Task: estimate the r²SCAN result for MnGa2O2F4 (space group P42/mnm).
Answer: calculated band gap 0.97 eV